{"compound": "bare Ru(0001) surface relative to amorphous SiO2 with 4.1 OH nm⁻²", "system": "initial uptake of tricarbonyl(trimethylenemethane)ruthenium after the inhibitor butanal (100 Pa; a full layer wherever it stays), p_precursor = 10 Pa", "method": "transition-state theory on r2SCAN+rVV10 (no better than guessing on published processes)", "remark": "this method missed its lab check on sticking probabilities; first steps on ideal surfaces, not a film's selectivity; one patch of a glass that a learned potential made; the limits are for a further step that takes 1 s or no time; the reference surface relaxed to a lower form; the slab has a lower form; this approach missed its lab check on selectivity; uptake on Ru(0001) may be too high", "lower limit of log10 of the uptake rate on Ru(0001) over that on SiO2 (250 °C)": -2.6, "lower limit of log10 of the uptake rate on Ru(0001) over that on SiO2 (350 °C)": -2.1, "upper limit of log10 of the uptake rate on Ru(0001) over that on SiO2 (250 °C)": -1.1, "upper limit of log10 of the uptake rate on Ru(0001) over that on SiO2 (350 °C)": 1.2}
{"compound": "β-silicon nitride", "system": "Pt on the Si site (PtSi), charge -3, spin 1/2, about C1 symmetry, nucleus: Pt with 4 N at 2.00 to 2.28 Å and 1 Si at 2.30 Å, part of the defect and with the most spin", "method": "r2SCAN on HSE06 geometries", "remark": "transition-metal guests' couplings missed their lab check; the orbital term is left out, and may be large; in a test radical the isotropic part was over 25% off the all-electron value", "axial ¹⁹⁵Pt hyperfine coupling b (A∥ = a + 2b) [MHz]": 233}
{"compound": "La–Gd co-doped polar o-phase ZrO2 (Pca2_1) with La on 3.12% and Gd on 3.12% of cation sites, compensated by vacancies on 1.56% of O sites", "system": "fully relaxed, single Zr30LaGdO63 SQS", "method": "HSE06", "remark": "not checked against measurements; 4f levels left out", "calculated band gap (counting any defect levels) [eV]": 4.9}
{"compound": "the gas-phase reaction AlH → Al + H", "method": "a collision-limit estimate on ωB97M-V//PBE0-D3(BJ)", "remark": "not checked against measurements", "log10 of an upper bound on the high-pressure rate constant in s⁻¹ (200 °C)": -18.4, "log10 of an upper bound on the high-pressure rate constant in s⁻¹ (300 °C)": -12.5, "log10 of an upper bound on the high-pressure rate constant in s⁻¹ (400 °C)": -8.3}